Simulation summary

compound	symmetry	functional	ΔH_mix relative to ZnS (F-43m) and ZnSe (F-43m) [meV/atom]
Zn2SeS	P-4m2	SevenNet-l3i5+D3(BJ) (machine-learned potential)	8.573